First-principles data

When the band of the O-H stretch of hydrogen-bonded OH bonded to Si (the higher in wavenumber of 2 such; one mode per cell) at the reacting site before the step In-O-H* + HfCl4 → In-O-HfCl3* + HCl (earlier: InMe3 binds at O-H and loses Me as CH4, then H2O replaces the grafted group's Me with OH, releasing CH4 (twice)) on SiO2(101) (α-cristobalite, 4.9 single silanols/nm²) (A_cell = 1.6 nm²) is calculated with r²SCAN+rVV10, the mean length of the stretching bonds is 0.981 Å, the Cartesian force constant between the bond's two atoms (along the bond) is 40.6 eV/Å² and the hydrogen-bond length from H to O is 1.83 Å.

We ran r²SCAN+rVV10 on the band of the Mo-Cl stretch of Cl bonded to Mo (mixed with the skeletal bend at Mo bonded to Cl and three O; one mode per cell) at the reacting site before the step O-H* + O-MoO2Cl* → (O)2MoO2* + HCl (earlier: MoO2Cl2 binds at O-H and loses Cl as HCl) on Si(100)-(2×1), with one OH and one H on each dimer, and every OH on the same side of the row (1.2 nm² cell) and found that its mean length of the stretching bonds is 2.255 Å, its Cartesian force constant between the bond's two atoms (along the bond) is 16.8 eV/Å² and its share of the named motion in the band is 77 %.

When the band of the Hf-O stretch of O bonded to three Hf and Si (one mode per cell) at the reacting site after the step O-H* + Si(nPr)Cl3 → O-Si(nPr)Cl2* + HCl on HfO2(-111) (monoclinic, hydroxylated, terminal OH 2.3/nm², bridging OH 2.3/nm²) (A_cell = 1.3 nm²) is calculated with rev-vdW-DF2 (remark: the product may have lower forms), the mean length of the stretching bonds is 2.321 Å.

We ran rev-vdW-DF2 on the band of the O-H stretch of OH bonded to Ga (one mode per cell) at the reacting site before the step O-H* + O-SiH2(NEt2)* → (O)2SiH2* + HNEt2 (earlier: SiH2(NEt2)2 binds at O-H and loses NEt2 as HNEt2) on a-InGaZnO4 surface at a coverage of 6.9 OH/nm² (A_cell = 1.2 nm²) (remark: one small patch, and a learned potential made the glass) and found that its mean length of the stretching bonds is 0.974 Å.

When the band of the O-H stretch of weakly hydrogen-bonded OH bonded to two Al (the higher in wavenumber of 2 such; one mode per cell) at the reacting site before the step O-SiMe3* + ZnEt2 → O-ZnEt* + SiMe3Et (earlier: SiMe3(NMe2) binds at O-H and loses NMe2 as HNMe2) on hydroxylated α-Al2O3(0001), with 15.3 bridging OH per nm² (1.4 nm² cell) is calculated with rev-vdW-DF2, the mean length of the stretching bonds is 0.966 Å.

We ran HSE06-D3(BJ) on the band of the N-H stretch of hydrogen-bonded NH bonded to two Si (2 modes per cell) at the reacting site before the step O-H* + HfCl4 → O-HfCl3* + HCl on β-Si3N4(0001) with 6.0 OH/nm² and 6.0 NH/nm² (A_cell = 1.5 nm²) and found that its mean length of the stretching bonds is 1.018 Å.